Crystal	Symmetry	Method	Mixing energy relative to VMoO5 and VWO5 in the P4/n structure [meV per atom]
ordered VMo0.5W0.5O5	P-4, No. 81	PBEsol	0.496